DFT results

With HSE, we obtain for the Ba2 Cu1 P1 Pd6(10-10) surface (space group R-3m) (t_film = 7.8 Å) a calculated band gap of 0.0 eV.
With HSE, we obtain for Cu1 Ir4 Pd3 (space group C222) a bulk modulus of 284 GPa.
With HSE, we obtain for a (001) film of Pt4NiCu4 (about 7 Å thick (on the ordered crystal's own axes), with Ag for the outermost Cu) a calculated band gap of 0.0 eV.
With GGA-PBEsol, we obtain for As2 La2 Rh1 (space group P63/mmc) a lowest optical phonon at the zone centre (negative if imaginary) of 40.54 cm⁻¹.